Computed values

| compound | space group | system | theory | remark | energy of substitution [eV] |
|---|---|---|---|---|---|
| ZrMoS4 | Pmmn | Hf substituting for Zr, 1 in 4 | PBE+D3(BJ) | - | 0.00 |
| tetragonal SrC2 | I4/mmm | Y substituting for Sr, 1 in 8 | rVV10 | - | -0.15 |
| nevskite (BiSe) | P-3m1, No. 164 | sulfur substitutional on selenium (S_Se) (site 1 of 3), substituted fraction x = 1/18 | DFT-LDA | doubtful: it includes the strain energy of another functional's geometry | -0.07 |
| Ag3Sb | Pmm2, No. 25 | magnesium substitutional on silver (Mg_Ag) (site 3 of 3), substituted fraction x = 1/24 | DFT (r2SCAN) | doubtful: it includes the strain energy of another functional's geometry | -0.66 |
| CoRh2O4 | I41/amd, No. 141 | antimony substitutional on cobalt (Sb_Co), substituted fraction x = 1/4 | DFT (PBEsol) | - | 0.93 |
| Li3OCl | Pm-3m | Se substituting for Cl, 1 in 8 | DFT (PBE) | doubtful: it includes the strain energy of another functional's geometry | 2.74 |
| TiTaAl6 | Cmmm | Sn substituting for Al (site 3 of 3), under +1.5% of biaxial strain in the (001) plane ({110} on the underlying tetragonal axes), 1 in 24 | DFT (PBE) | - | 1.26 |
| Ta2WTiSi4 | Pmm2, No. 25 | niobium substitutional on tantalum (Nb_Ta) (next to 6 Si, 2 Ta and 4 W), substituted fraction x = 1/8 | PET-OMat-S (machine-learned potential) | - | -0.08 |
| TiPtS2Se2 | P-3m1 | Sb substituting for Pt, 1 in 4 | PET-OMat-S (machine-learned potential) | doubtful: it includes the strain energy of another functional's geometry | 0.80 |
| LuBiAl2O6 | R3, No. 146 | scandium substitutional on bismuth (Sc_Bi), substituted fraction x = 1/4 | DFT (PBE) | - | -5.50 |
| ZnGa2O4 | I41/amd | Au substituting for Zn, 1 in 4 | DFT (PBEsol) | - | 5.24 |
| Si3CSn2 | P3m1, No. 156 | cobalt substitutional on silicon (Co_Si) (next to 1 Si and 3 Sn), substituted fraction x = 1/12 | LAK | doubtful: it includes the strain energy of another functional's geometry | 1.51 |
| HgZn2S3 | P63mc, No. 186 | aluminum substitutional on mercury (Al_Hg), substituted fraction x = 1/6 | DFT (PBE) | - | -1.55 |
| SnZnSeTe | P3m1 | Al substituting for Sn (3-fold site), 1 in 8 | rev-vdW-DF2 | - | -0.04 |
| BeZnSe2 | I-42d, No. 122 | aluminum substitutional on zinc (Al_Zn), substituted fraction x = 1/8 | PET-OMat-S (machine-learned potential) | - | 0.70 |
| CdZnSeTe | R3m, No. 160 | silver substitutional on zinc (Ag_Zn), substituted fraction x = 1/7 | PET-OMat-S (machine-learned potential) | - | 1.16 |